Calculated properties

orthorhombic Nb3CN2 in Amm2
functional: r²SCAN
ΔE_f: -1.01 eV per atom